Calculations on LaMgPd2P2 (space group P-3m1, No. 164) with r2SCAN yield an intensity reflection coefficient at 450 nm of 35 %, an intensity reflection coefficient at 550 nm of 35 %, an intensity reflection coefficient at 633 nm of 31 % and an intensity reflection coefficient at 650 nm of 31 %.

With r2SCAN, we obtain for Zr8C3As2N3 (space group P-3m1, No. 164) an intensity reflection coefficient at 450 nm of 38 %, an intensity reflection coefficient at 550 nm of 50 %, an intensity reflection coefficient at 633 nm of 60 % and an intensity reflection coefficient at 650 nm of 61 %.

With r2SCAN, we obtain for YIrH5 (space group Immm, No. 71) an intensity reflection coefficient at 450 nm of 21 %, an intensity reflection coefficient at 550 nm of 34 %, an intensity reflection coefficient at 633 nm of 39 % and an intensity reflection coefficient at 650 nm of 39 %.

Calculations on HoPdSn (space group P-62m, No. 189) with r2SCAN yield an intensity reflection coefficient at 450 nm of 43 %, an intensity reflection coefficient at 550 nm of 47 %, an intensity reflection coefficient at 633 nm of 56 % and an intensity reflection coefficient at 650 nm of 58 %.